Computed values

We ran DFT-PBEsol on Ba2ZrSnO6 in Fm-3m (at 6 GPa) and found that its m_e* is 0.46 m_0.